First-principles data

When ZnTa4In5 in P4/mmm is calculated with DFT (PBEsol), the ΔHf is 0.2 eV/atom.
When TiV3Sn2Ge2 in P3m1 is calculated with r2SCAN meta-GGA (remark: doubtful), the theoretical density is 6.701 g/cm3, the ⟨dNN⟩ is 2.557 angstrom, the unit-cell edge length a is 3.540 angstrom, the c is 13.32 angstrom and the mean distance between the tin site and the 6 closest atoms is 2.796 angstrom.
We ran DFT (PBEsol) on SnZn4SeTe4 in I4/mmm and found that its DOS near EF (about ±0.2 eV) is 0.311 states/eV per atom.
We ran DFT (PBEsol) on NpPd2Si2 in I4/mmm and found that its atomic volume is 16 Å³ per atom.
When NaAlSe2 in I-42d is calculated with DFT (PBEsol), the bulk modulus B is 29 GPa.
When HfSnSe2Te2 in P3m1 (at 3 GPa) is calculated with r²SCAN+D3(BJ), the unit-cell edge length a is 3.843 angstrom, the c is 24.80 angstrom, the theoretical density is 7.437 g/cm3, the ⟨dNN⟩ is 2.762 angstrom, the shortest bond length from Hf to its first coordination sphere is 2.672 angstrom and the longest center-to-vertex distance in the Hf coordination polyhedron is 2.845 angstrom.
When Y6WO12 in R-3 (-1% uniaxial strain along [0001]) is calculated with r2SCAN meta-GGA (remark: doubtful), the CBM effective mass is 6.24 m0.
When MgHg3Se3Te in Pmm2 is calculated with MACE-MPA-0 (machine-learned potential) (remark: without LO-TO splitting), the maximum zone-center phonon frequency (no LO-TO splitting) is 187 cm^-1.